DFT results

Calculations on the La-Au-Ga compound LaAu3Ga3 (Pmmn) with r2SCAN yield a DOS at the Fermi level of 0.30 per eV per atom.
Calculations on the calcium copper antimonide CaCu2Sb2 (P4/nmm) with r2SCAN yield a DOS at the Fermi level of 0.25 per eV per atom.
With r2SCAN, we obtain for the Ba-Rh-Pt compound BaRhPt (Imma) a DOS at the Fermi level of 0.49 per eV per atom.
Calculations on ZrMn2BC (Cmcm) with r2SCAN yield a DOS at the Fermi level of 0.42 per eV per atom.